Calculated properties

crystal & space group & functional & remark & polycrystalline Young's modulus (Hill) [GPa] & Hill-averaged Poisson ratio \\
\hline
PdS & P6₃/mmc & PBEsol & doubtful: the cell is unstable against strain in DFT & 22.26 & 0.475 \\